Within r2SCAN+rVV10, C7H6N2S2 (space group P21/c) is found to have a heat of formation of 0.0 eV atom⁻¹.

Within r2SCAN+U, monoclinic Tl2Cu3CrF12 (space group C2/m, monoclinic) is found to have a heat of formation of -2.1 eV atom⁻¹.

Within r2SCAN+rVV10, orthorhombic La2InGaTe5 (space group Cmc21, orthorhombic) is found to have a heat of formation of -1.1 eV atom⁻¹.

Zr3CoCu2 (space group Cmmm) was studied in r2SCAN, where its heat of formation equals -0.2 eV atom⁻¹.